* Si (silicon) (space group No. 227), Fe interstitial at the 90° Shockley partial dislocation, Burgers vector 1/6⟨112⟩, line along ⟨110⟩, glide plane (111), core structure: glide set, with the double-period reconstruction, one defect per 15.4 Å of line: DFT (r2SCAN) nearest-neighbor distance of Fe at the dislocation core, charge state +1 2.36 Å, Löwdin Q(Fe), core site, charge state +1 0.76 e, local magnetic moment of Fe at the dislocation core, charge state +1 (Hirshfeld partitioning) 2.42 μ_B, core-centre distance of the minimum-energy site, charge +1 4.8 Å, excess Voronoi volume of its most stable site in the clean dislocation core, for charge state +1 -3.6 %
* GaN (gallium nitride) (space group No. 186), substitutional Fe on the Ga site at a pure-edge threading dislocation (b = a), Burgers vector 1/3⟨11-20⟩, line along [0001], glide plane (1-100), core structure: 5/7 ring, one defect per 10.4 Å of line: DFT (r2SCAN) nearest-neighbor distance of Fe at the dislocation core, charge state +1 1.87 Å, Löwdin Q(Fe), core site, charge state +1 1.28 e, local magnetic moment of Fe at the dislocation core, charge state +1 (Hirshfeld partitioning) 3.36 μ_B, core-centre distance of the minimum-energy site, charge +1 1.3 Å, excess Voronoi volume of its most stable site in the clean dislocation core, for charge state +1 12.8 %
* Hf (hafnium) (space group No. 194), Fe replacing Hf at the I_2 fault, (0001) plane,: DFT (r2SCAN) distance between iron and its closest atom, for Fe on the site nearest the fault plane 3.092 Å, nearest-neighbor distance of Fe far from the fault 3.075 Å, relaxation volume at a bulk-like site far from the fault plane -9.1 Å^3
* W (tungsten) (space group No. 229), Fe_W at the 1/2⟨111⟩ edge dislocation, b = 1/2⟨111⟩, ξ ∥ ⟨112⟩, (110) glide plane, defect repeated periodically every 7.7 Å along the line: DFT (PBEsol) nearest-neighbor distance of Fe in the bulk 2.71 Å, Löwdin charge of Fe in the bulk 0.52 e, Hirshfeld magnetic moment of Fe in the bulk 2.18 μ_B
* GaAs (gallium arsenide) (space group No. 216), Fe_Ga substitutional defect at a 30° Shockley partial with As core, Burgers vector 1/6⟨112⟩, line along ⟨110⟩, glide plane (111), core structure: glide set, with its core atoms paired along the line, one defect per 16.0 Å of line: DFT (r2SCAN) nearest-neighbour distance of Fe in the bulk, charge state -1 2.42 Å, Lowdin charge of Fe, bulk defect in charge state -1 0.96 e, m_Hirshfeld(Fe) in the bulk, q = -1 3.33 μ_B
* Co (cobalt) (space group No. 194), substitutional Fe on the Co site at a prismatic ⟨a⟩ edge dislocation, Burgers vector b = 1/3⟨11-20⟩, dislocation line ∥ [0001], glide plane (1-100), defect spacing along the line 8.2 Å: RPBE nearest-neighbor distance of Fe at the dislocation core 2.46 Å, Löwdin Q(Fe), core site 0.35 e, Hirshfeld magnetic moment of Fe at the dislocation core 2.88 μ_B, distance of the lowest-energy site from the dislocation core centre 1.4 Å, excess Voronoi volume of its most stable site in the clean dislocation core 18.3 %
* RuAl (ruthenium aluminide) (space group No. 221), substitutional Fe on the Ru sublattice at an anti-phase boundary on (110), shift vector 1/2[1-11], laterally offset from the ideal fault structure: DFT (r2SCAN) distance between iron and its closest atom, for Fe on the site nearest the fault plane 2.555 Å, nearest-neighbor distance of Fe far from the fault 2.671 Å, relaxation volume at a bulk-like site far from the fault plane 0.4 Å^3